| Formula | Symmetry | Case | Functional | Remark | Result |
|---|---|---|---|---|---|
| HfPtSi2 | Pmc2_1 | (010) slab, 20.4-Å-thick slab | PET-MAD-S 1.6 (machine-learned potential) | - | surface energy σ 3.00 J/m2 |
| ordered Ge0.5Si0.5O2 | Cmmm | substitutional N impurity at the O site (next to 2 Ge and 1 Si), 6.25% N-doped, -1% (001) epitaxial strain ({001} in tetragonal indexing) | PBE0@PBE | - | computed HOMO-LUMO gap 3.245 eV; net spin magnetic moment per cell 1 Bohr magnetons; maximum local spin moment 0.283 Bohr magnetons |
| Sn2Se3S | - | Al substituting for Sn (next to 6 Se) in a sheet, 1 in 12 | PBE | - | E_vac − E_F 6.14 eV |
| CaF2 | - | (111)-oriented film, thickness ≈ 9 Å, Br substituted for the outermost F | r²SCAN | - | computed minimum direct band gap 4.758 eV |
| ordered PbZr0.5Ti0.5O3 | P4/mmm | - | PBE | - | density 7.945 g/cm³; mean nearest-neighbour distance 2.174 Å; lattice constant a 5.749 Å; unit-cell edge length c 4.108 Å; mean bond length at the Pb site for 12-fold coordination 2.885 Å |
| TiTaCAl | R3m | (11-20) surface, 7.7 Å film | optB88-vdW | - | E_vac − E_F 3.86 eV |
| MnFeNi2 | I-4m2 | (100) slab, 5.3-Å-thick slab | PET-OMat-S (machine-learned potential) | - | surface energy σ 2.29 J/m2 |
| Bi4Te2Se | R-3m | neutral Se vacancy, 28-atom simulation cell, with respect to the elemental phases | LDA | doubtful: it includes the strain energy of another functional's geometry | defect formation enthalpy ΔH_f 2.07 eV |
| ordered PbS0.5Se0.5 | P4/nmm | (100) slab, 4.3-Å-thick slab | PBEsol | - | electron affinity χ 3.24 eV |
| Ge2STe | R3m | - | rev-vdW-DF2 | - | lattice constant a 4.016 Å; unit-cell edge length c 20.49 Å |
| KNaVF6 | F-43m | Ta substituting for V, 1 in 4 | PBEsol | doubtful | substitution energy E_sub -1.83 eV |
| pyrite-type PdSe2 | - | (010) slab, 12.5-Å-thick slab | PBE | - | density of states within about 0.2 eV of the Fermi energy 0.453 states/eV per atom |
| ZrMoSe4 | P-6m2 | substitutional Te impurity at the Se site (next to 3 Zr), substituted fraction x = 1/16 | r²SCAN+SOC | doubtful: the average over energy may be far from the value at the Fermi level itself, and can even change the other way | density of states within about 0.4 eV of the Fermi energy 0.208 states/eV per atom |
| NbW3Se2S2Te4 | Pm | - | PBE+D3(BJ) | - | density 8.767 g/cm³; mean nearest-neighbour distance 2.549 Å; lattice constant a 5.872 Å; unit cell dimension b 3.368 Å; unit-cell edge length c 13.19 Å; angle β between the conventional lattice vectors a and c 90.61 ° |
| ordered AlP0.5As0.5 | R3m | substitutional Pb impurity at the Al site (next to 3 As and 1 P), biaxially strained by -1% in the (0001) plane ({111} in cubic notation), substituted fraction 1/14 | HSE06 | doubtful | net spin magnetic moment per cell 0.000 Bohr magnetons; maximum local spin moment 0.000 Bohr magnetons |
| RuIrW2O10 | Cm | - | PBE | doubtful | energy of mixing ΔE_mix (reference states: IrWO5 and RuWO5, both in space group Amm2) -13.85 meV/atom |
| ordered GaAs0.25Sb0.75 | R3m | substitutional Si impurity at the Ga site (site 3 of 4), Si doping level: 6.25% | LDA | - | density of states within about 0.4 eV of the Fermi energy 0.108 states/eV per atom |
| ScNbCo2Sb2 | R3m | substitutional Ti impurity at the Sc site, substituted fraction x = 1/4 | LDA | - | lattice constant a 4.155 Å; unit-cell edge length c 20.33 Å; ⟨d_NN⟩ (dopant site, 10-fold coordination) 2.756 Å; lattice volume change on a per-atom basis -1.006 % |
| Al6Sb5As | Pm | - | PBEsol | - | computed widest band gap in the vicinity of the Fermi level 0.670 eV; computed HOMO-LUMO gap 0.670 eV |
| WSeTe | P6_3mc | free-standing 2D crystal, 3-layer stack | r²SCAN+rVV10 | doubtful | E_vac − E_VBM 5.54 eV |
| rutile NiF2 | - | (001) slab, 7.7-Å-thick slab | PBEsol | doubtful | E_vac − E_F 5.20 eV |
| KAgSiO3 | C2/c | (001) slab, 10.0-Å-thick slab | r²SCAN | - | surface energy σ -0.14 J/m2 |
| Ga5NP4 | R3m | neutral P vacancy (site 3 of 4), supercell size: 30 atoms | PBE | doubtful | net spin magnetic moment per cell 0.031 Bohr magnetons; maximum local spin moment 0.002 Bohr magnetons |
| HfAl4NbC6 | C2/m | - | optB88-vdW | - | computed VBM–CBM gap 0.00 eV |
| B20 FeSi | - | (001) slab, 4.4-Å-thick slab | PBEsol | - | maximum local spin moment 1.872 Bohr magnetons |
| ordered MgGe0.5Si0.5N2 | Pc | substitutional S impurity at the N site (site 3 of 4), substituted fraction x = 1/16 | MACE-MPA-0 (machine-learned potential) | - | substitution energy E_sub 1.87 eV |
| TiNiGeSi | Pmn2_1 | (100) slab, 7.7-Å-thick slab | PBEsol | - | computed VBM–CBM gap 0.00 eV |
| As | - | free-standing 2D crystal | PBE | - | E_vac − E_VBM 4.43 eV |
| PbSiGe2 | Cm | (010) slab, 8.4-Å-thick slab | r²SCAN | - | E_vac − E_F 4.71 eV |
| Si2CGe | R3m | neutral Ge vacancy, 28-atom cell | r²SCAN | - | average nearest-neighbor outward relaxation at the defect site -0.370 Å; greatest distance moved by any host atom 0.498 Å |
| ordered SnSSe0.5Te0.5 | P3m1 | substitutional Bi impurity at the Te site, -0.75% biaxial strain in the (0001) plane (indexed on the ordered cell), 1 in 4 | LDA | - | density of states within about 0.4 eV of the Fermi energy 0.287 states/eV per atom |
| CdMgBr2I2 | Pmm2 | Te substituting for Br (next to 2 Cd), 25% Te | LDA | - | computed widest band gap in the vicinity of the Fermi level 1.644 eV; computed HOMO-LUMO gap 0.073 eV |